First-principles data

Compound & Space group & Theory & Mean Bader atomic volume of iron [Å3] & Mean Bader atomic volume of tungsten [Å3] & Mean Bader atomic volume of oxygen [Å3] & Mean Bader atomic volume of fluorine [Å3] \\
\hline
FeWO3F2 & Cmcm & r²SCAN+U & 10.3 & 8.9 & 15.2 & 13.1 \\